Q: What does HSE06 give for wurtzite InSb (P6_3mc, No. 186)?
A: The formation energy is -0.2 eV/atom.
Measurements on InSb (zincblende, F-43m) find a formation enthalpy of -29.3 kJ/mol (298 K).

Task: estimate the r²SCAN result for Rb2Au5In8 (P-3m1, No. 164).
Answer: formation energy -0.3 eV/atom

Task: estimate the r²SCAN result for KGe2AsTe (P4_2, No. 77).
Answer: formation energy -0.4 eV/atom

Task: estimate the r²SCAN result for Sr2SiSb4 (I-42d, No. 122).
Answer: formation energy -0.6 eV/atom

Q: What does r2SCAN+rVV10 give for La2SnO (P4/nmm, No. 129)?
A: The formation energy is -2.1 eV/atom.

Q: What does r2SCAN+rVV10 give for GaAl2 (P4/nmm, No. 129)?
A: The formation energy is 0.1 eV/atom.

Task: estimate the r²SCAN result for Ni3GaTeSe (P6_3mc, No. 186).
Answer: formation energy -0.3 eV/atom

Task: estimate the rev-vdW-DF2 result for InGeSe3 (P-31m, No. 162).
Answer: formation energy -0.4 eV/atom

Q: What does r²SCAN give for Ca4ZrN3 (P2_1/m, No. 11)?
A: The formation energy is -1.2 eV/atom.

Task: estimate the r²SCAN result for Ta7W (Im-3m, No. 229).
Answer: formation energy 0.0 eV/atom

Q: What does r2SCANh give for Be2ZnAs2 (P-42_1m, No. 113)?
A: The formation energy is -0.2 eV/atom.

Q: What does r2SCAN+rVV10 give for SrSn3S4 (R3, No. 146)?
A: The formation energy is -1.0 eV/atom.